Formula  Space group  Functional  Calculated band gap [eV]
tetragonal TaZrInAl intermetallic  P4mm, no. 99  HSE06  0.00